Task: estimate the HSE result for ordered AlSb₀.₃₇₅P₀.₆₂₅ [C2, No. 5].
Answer: energy of mixing from AlP and AlSb in the P42/mnm structure 73.45 meV/atom